Compound  Case  Functional  Remark  Adsorption energy for molecular (undissociated) adsorption, negative if favorable [eV]
bare W(110)  HfCl4 adsorbed on a full inhibitor layer of imidazole (bound by imidazole → C3H3N2* + ½ H2; 6.1 per nm²), 1.48 nm² cell  optB88-vdW//r2SCAN+rVV10  not checked against measurements  -1.13